Simulation summary

cinnabar HgTe by HSE06 hybrid DFT -> smallest HSE06 direct gap between the first and second conduction bands near the band edge (up to 5 eV) 0.93 eV
Ga1 In1 N2 (space group Pna21), carriers: electrons by HSE06 hybrid DFT -> smallest HSE06 direct gap between the first and second conduction bands near the band edge (up to 5 eV) 2.84 eV
Al2 Hg1 Mg4 Te8 (space group I-4m2), carriers: electrons by HSE06 hybrid DFT -> smallest HSE06 direct gap between the first and second conduction bands near the band edge (up to 5 eV) 0.57 eV
Bi1 In1 Mg1 O6 Zn1 (space group Pna21) by HSE06 hybrid DFT -> smallest HSE06 direct gap between the first and second conduction bands near the band edge (up to 5 eV) 1.63 eV
Cd2 Hg1 S4 Zn1 (space group Pmn21), carriers: electrons by HSE06 hybrid DFT -> smallest HSE06 direct gap between the first and second conduction bands near the band edge (up to 5 eV) 1.30 eV
Hg4InGa7O16 (space group Pmc21) by HSE06 hybrid DFT -> smallest HSE06 direct gap between the first and second conduction bands near the band edge (up to 5 eV) 0.88 eV